| compound | space group | system | method | median mean free path of heat carriers [nm] | median velocity of the phonons responsible for heat conduction [km/s] | median lifetime of the phonons responsible for heat conduction [ps] |
|---|---|---|---|---|---|---|
| Sr₃Al₂P₄ | C2/c, no. 15 | at 300 K | r2SCAN meta-GGA | 60 | 3.0 | 17 |
| NaMgSb | P4/nmm, no. 129 | at 300 K | r2SCAN+rVV10 | 21 | 2.2 | 9.4 |
| Bi₂MnSnO₆ | R3, no. 146 | at 300 K | r2SCAN+U | 33 | 2.1 | 12 |
| OsAl2 | I4/mmm | at 600 K | r2SCAN meta-GGA | 28 | 3.3 | 8.0 |
| Sr₂CaTe₃ | P3̄m1, no. 164 | at 300 K | r2SCAN+rVV10 | 28 | 1.8 | 15 |
| CdS | Pmmn, no. 59 | at 300 K | r2SCAN+rVV10 | 26 | 1.4 | 17 |
| MnRh₂Se₄ | Fd3̄m, no. 227 | at 600 K | r2SCAN meta-GGA | 61 | 2.2 | 23 |
| Mg₃SeO₆ | R3̄, no. 148 | at 600 K | r2SCAN meta-GGA | 20 | 4.6 | 4.2 |
| chi-WCo₃ | - | at 300 K | r2SCAN meta-GGA | 25 | 2.3 | 13 |
| byströmite (MgSb₂O₆) | - | at 600 K | r2SCAN meta-GGA | 43 | 4.0 | 10 |
| Cu2MoSe4 | I-42m | at 300 K | r2SCAN+rVV10 | 47 | 1.8 | 21 |
| SnGeTe₂ | Pm, no. 6 | at 300 K | r2SCAN+rVV10 | 8.9 | 1.6 | 5.9 |
| LaBiO₄ | C2/c, no. 15 | at 300 K | r2SCAN meta-GGA | 29 | 2.4 | 10 |
| Cu₂MnAlTe₄ | I4̄2m, no. 121 | at 300 K | r2SCAN+rVV10 | 140 | 1.8 | 76 |
| tetradymite-type Bi2Te2Se | R-3m | at 300 K | r2SCAN+rVV10 | 40 | 1.3 | 27 |
| MgPd₂PtO₆ | Cmmm, no. 65 | at 600 K | r2SCAN meta-GGA | 42 | 3.2 | 12 |
| RbScS₂ | R3̄m, no. 166 | at 600 K | r2SCAN meta-GGA | 7.2 | 2.9 | 3.1 |
| Tb₂CuGe₄O₁₂ | P1̄, no. 2 | at 300 K | r2SCAN meta-GGA | 34 | 2.6 | 11 |
| MnTiVSe₄ | Cm, no. 8 | at 600 K | r2SCAN meta-GGA | 9.3 | 2.4 | 3.7 |
| InMoO4 | P21/c | at 600 K | r2SCAN+U | 14 | 2.8 | 3.9 |
| Al₂O₃ | C2/m, no. 12 | at 600 K | r2SCAN meta-GGA | 12 | 4.8 | 2.5 |
| Ta₂Sb₂S₇ | Imm2, no. 44 | at 600 K | r2SCAN+rVV10 | 19 | 2.0 | 7.8 |
| La₂CuS₄ | P2₁/c, no. 14 | at 300 K | r2SCAN meta-GGA | 5.8 | 1.9 | 3.5 |
| GdPtSb | F-43m | at 300 K | r2SCAN meta-GGA | 22 | 1.8 | 12 |